Within DFT (LDA), HfZr3CN3 (P3m1) is found to have an electronic density of states near the Fermi level (within about 0.2 eV) of 0.270 states/eV per atom.

AuPd (R-3m) ((0001) biaxial strain, ε∥ = +2.4%, ε⊥ = 0) was studied in DFT-PBE, where its electronic density of states near the Fermi level (within about 0.2 eV) equals 0.680 states/eV per atom, its average Fermi velocity equals 4.756 10⁵ m/s, its strain energy per atom equals 18.01 meV atom⁻¹ and its average in-plane stress (tensile positive) equals 6.804 GPa.